Simulation summary

surface reaction SiCl$_{4}$* → SiCl$_{3}$* + Cl* on the Si-terminated MnP-type RhSi(011) surface (axes b < a < c) | r2SCAN+rVV10//rev-vdW-DF2 (remark: not checked against measurements) | ΔE of reaction with adsorbates at infinite separation -1.42 eV
hexagonal aluminum nitride (P6$_{3}$mc, hexagonal), Sn_N at the (10-10) IDB* inversion domain boundary, charge -1 | PBEsol on r2SCAN geometries (remark: not checked against measurements) | ΔE$_{seg}$ (site adjacent to the fault plane, nearest position, negative = segregation favored) 0.103 eV | ΔE$_{seg}$ (most favorable site near the fault, negative = segregation favored) -0.009 eV
H interstitial defect in amorphous Ga$_{2}$O$_{3}$, charge +1, as a hydroxyl whose O is bonded to Ga at 1.83 Å, Ga at 1.94 Å, with the next O 1.54 Å from H | r²SCAN (remark: a learned potential made the glass; this method's wavenumbers just missed their lab check) | calculated harmonic O-H stretch frequency 2868 cm-1 | oxygen–hydrogen bond length 1.006 angstrom | net Bader charge of H 0.63 e
aqueous conversion of [Hf(C6H5O7)(OH)3]²⁻ (octahedral, singlet, ligand bound by 1 alcohol OH and 2 carboxyl O, protonated at coordinated alcohol O) to [Hf(C6H5O7)(OH)3]²⁻ (octahedral, singlet, ligand bound by 1 alcohol O and 2 carboxyl O, protonated at carboxyl O), ligand, in any protonation state: citrate | ωB97M-V/SMD//B3LYP-D4 with 12 explicit outer waters and a learned potential's vibrations (remark: not checked against measurements; unsure by about 10 kJ/mol) | standard Gibbs energy change (ΔG°, 25 °C) 9.0 kJ/mol